DFT results

r2SCAN+D4 run on Cs2Br2Cl3F in P3m1 finished: calculated band gap = 3.01 eV
HSE06 run on YSO(110) surface in Cmce, thickness t = 5.1 Å finished: calculated band gap = 3.34 eV
r²SCAN run on intermetallic CaLaPd4Ga2, (11-20)-oriented slab, roughly 9 Å in thickness, outermost Ca sites occupied by Mg finished: calculated band gap = 0.00 eV
HISS run on lanthanum copper silicide (La2CuSi2) in C2/m, (010) surface plane, thickness t = 6.3 Å finished: calculated band gap = 0.00 eV